DFT results

compound; space group; case; method; remark; substitution energy E_sub [eV]
Na2SrThTe4; P2/m, no. 10; Te-site Sb (next to 3 Na, 1 Sr and 2 Th), 1 out of 16; HSE06; -; 2.33
chalcopyrite-type ZnSnP2; -; Sn-site Hf, 1 out of 8; PET-OMat-S (machine-learned potential); -; -0.82
InGa3Te3Se; P3m1; Hg substituting for Ga (site 1 of 3), 1 in 12; SevenNet-0+D3(BJ) (machine-learned potential); -; 0.83
MgCd4Te5; R3m; As substituting for Te (site 5 of 5), 1 in 20; PBEsol; -; 1.57
HfNb2Al2; P4/mbm, no. 127; Al-site Si, 1 out of 12; rVV10; doubtful: it includes the strain energy of another functional's geometry; -1.02
MgCd5HgTe7; P1; As substituting for Te (site 5 of 7), 1 in 14; PBEsol; -; 1.42
ordered HfPtS1.5Se2.5; P3m1, no. 156; Hf-site Sc (site 2 of 2), 1 out of 8; r2SCAN+D3(BJ); -; -0.10
AuCu7Sn8; P2/m; Bi substituting for Sn (site 3 of 3), 1 in 16; PET-MAD-S 1.6 (machine-learned potential); -; 0.25
ordered W0.5Mo0.5S0.5Se1.5; -; W-site In in a sheet, 1 out of 6; r2SCAN+rVV10; -; 3.91
orthorhombic MgGeN2; Pna21; Pd substituting for Ge, 1 in 8; TM; doubtful: it includes the strain energy of another functional's geometry; 5.74
ScInS2; P6_3/mmc, no. 194; S-site Te, 1 out of 16; HSE06; doubtful: the cells may differ in a second way, such as a distortion that only some of them made, so their differences needn't come from the stated change; 1.01
SrZrCu10; Pmmm, no. 47; Cu-site Pd (site 2 of 5), 1 out of 20; r²SCAN; -; -0.97
YScInN3; C2; Cd substituting for In (site 1 of 2), 1 in 6; r²SCAN; -; 1.70
GdBi2O4Cl; P4/mmm, no. 123; O-site S, 1 out of 16; PBEsol; -; 3.87
Ba4HfO6; R-3c, no. 167; Ba-site Sr (6-fold site), 1 out of 16; r²SCAN; -; -0.65
L12 VCo3; -; vanadium-site Hf, 1 out of 8; r2SCAN+rVV10; -; 0.11
Hf2Ge; I4/mcm; Ni substituting for Ge, 1 in 8; HSE06; -; 1.98
Cd5ZnS5Te; P3m1, no. 156; Cd-site Hg (site 3 of 5), 1 out of 20; r²SCAN; -; 1.22
SnZrCl6; R-3, no. 148; Sn-site Ag, 1 out of 4; PBEsol; -; 2.35
IrBi3O7; Cmcm, no. 63; O-site Cl (site 2 of 4), 1 out of 28; SevenNet-l3i5 (machine-learned potential); -; 1.72
Ag2CuAsO4; P1, no. 1; O-site Cl (site 3 of 4), 1 out of 16; r²SCAN; doubtful; 0.92
Cd7S6Se; R3m, no. 160; S-site As (site 2 of 6), 1 out of 18; r²SCAN; -; 2.57
HfPt2S3Se3; P3m1; P substituting for S (site 1 of 3), 1 in 12; r2SCAN+D3(BJ); -; 0.67
Ag2CdSnSe4; I-42m; P substituting for Se, 1 in 20; PET-OMat-S+D3(BJ) (machine-learned potential); -; 1.17
HfSn3S2Se6; P2/m, no. 10; S-site P, 1 out of 4; LDA; doubtful: it includes the strain energy of another functional's geometry; 2.08
B4C; Cm, no. 8; C-site Ga (site 1 of 3), 1 out of 12; PET-OMat-S (machine-learned potential); -; 2.85
NaBiF6; R-3, no. 148; Na-site Li, 1 out of 4; PET-OMat-S (machine-learned potential); -; 0.12
Cd3Zn3Se5Te; Cm; In substituting for Cd (site 2 of 3), 1 in 9; HSE06; doubtful: it includes the strain energy of another functional's geometry; 1.31
RhAl3; P6_3/mmc, no. 194; Al-site Si (3-fold site), 1 out of 24; PBEsol; -; 0.63
Ca2Pt3PdAl4; P-4m2, no. 115; Pt-site Au (4-fold site), 1 out of 12; HSE06; doubtful: it includes the strain energy of another functional's geometry; 1.31
KSn2I5; Fmmm, no. 69; Sn-site Pb, 1 out of 8; SCAN; doubtful: it includes the strain energy of another functional's geometry; -0.66
MoCoGa; F-43m, no. 216; Mo-site vanadium, 1 out of 8; optB88-vdW; doubtful: it includes the strain energy of another functional's geometry; -0.31